compound, symmetry, theory, result
Sr3CeC3O13P, "R3m, No. 160", r²SCAN+U, volume magnetization μ_0M 0.043 T
VCa2K3F9, "P-3m1, No. 164", r²SCAN+U, volume magnetization μ_0M 0.14 T
Cs3CePu2Se6, C2/m, r²SCAN+rVV10, volume magnetization μ_0M 0.31 T
Fe4Ge, "P-1, No. 2", r2SCAN, volume magnetization μ_0M 1.99 T; spin polarization at the Fermi level 0.0 %